Computed values

Calculations on Cu3NbSe2S2 (F-43m) with r²SCAN+rVV10 yield a ΔEf of -0.63 eV/atom.